- PtPdIr6Si4 (Pm): r2SCAN average Ir-site bond length (first coordination sphere) 2.731 angstrom